First-principles data

r2SCAN run on Nb2ScB6 (space group P6/mmm, hexagonal), (10-13)-oriented surface finished: workfunction = 4.20 eV
r2SCAN run on CuRhCa (space group Imma, orthorhombic) finished: magnetization M = 0.00 Bohr magnetons per atom
r2SCAN run on ordered In0.125Ga0.875N (space group Cm, monoclinic) finished: volumetric mass density = 6.26 g/cc, ΔE vs. competing phases = 30 meV per atom, E_coh per atom = 4.34 eV atom⁻¹
derived from AMSET without the carriers' screening of phonons (r2SCAN's bands fitted to HSE06's, with spin-orbit coupling), and from the phonons' Boltzmann equation (r2SCAN) run on ordered ZnTe0.5S0.5 (space group I-42d, tetragonal), temperature: 300 finished: maximum figure of merit zT under electron doping at 300 K based on the computed lattice thermal conductivity = 0.0064
r2SCAN run on Hf4C3 (space group C2/m) finished: magnetization M = 0.00 Bohr magnetons per atom
r2SCAN run on MgBe2Se3 (space group Cmc21), temperature: 300, grain: 20 finished: highest principal lattice thermal conductivity (LTC) at 300 K from an r2SCAN phonon BTE calculation = 21.29 W m⁻¹ K⁻¹, directionally averaged lattice thermal conductivity κl at 300 K for a monoisotopic composition (Peierls–Boltzmann equation, r2SCAN) = 22.58 W m⁻¹ K⁻¹, 4ph scattering rate Γ_4ph normalised by the total rate for heat-carrying modes at 300 K (BTE with r2SCAN force constants) = 6.3 %, mean free path above which phonons carry half of the heat at 300 K (Boltzmann transport, r²SCAN) = 185.1 nm, BTE-calculated LTC along the a axis at 300 K using r2SCAN = 18.48 W m⁻¹ K⁻¹, lattice thermal conductivity along the b axis at 300 K (BTE, r2SCAN) = 20.94 W m⁻¹ K⁻¹
r2SCAN+U run on black dioptase (copper metasilicate) finished: maximum atomic magnetic moment μ_max = 0.71 μ_B, μ0M = 0.00 T, E(lowest non-FM order) − E(FM) = -14 meV per magnetic atom
r2SCAN run on ordered Hf0.75Zr0.25N (space group P-6m2, hexagonal), (10-12)-oriented surface finished: surface energy γ = 2.12 J m⁻²